First-principles data

| Crystal | Symmetry | Theory | Refractive index at long wavelengths | Electronic permittivity | Refractive index at 589 nm | Birefringence at long wavelengths | Birefringence at 589 nm | Abbe number |
|---|---|---|---|---|---|---|---|---|
| CsTi$_2$Cl$_7$ | P2$_1$/m | r²SCAN+U+rVV10 shifted to the HSE06 gap | 1.85 | 3.43 | 1.91 | 0.101 | 0.133 | 18 |